NaPaOS₂ (No. 63) by r2SCAN -> r2SCAN band gap before spin-orbit correction 1.23 eV